Computed values

At the r2SCAN, for the best-conducting or the mean polarisation level, Fe13Ge2 in P-1 (remark: above a zero of ε1 at 6.57 eV that is too damped to count) shows a lowest plasmon excitation energy (polarization-averaged or polarized along the best-conducting direction) of 16.90 eV.
At the r2SCAN+rVV10, for the best-conducting or the mean polarisation level, Ba₄SI₃ in R3̄m shows a lowest plasmon excitation energy (polarization-averaged or polarized along the best-conducting direction) of 2.34 eV.